DFT results

Formula & Space group & Functional & Calculated widest gap near the Fermi level [eV] & Calculated gap between filled and empty levels [eV] \\
\hline
ZnTiNb2O8 & P2 & r²SCANh & 3.842 & 3.842 \\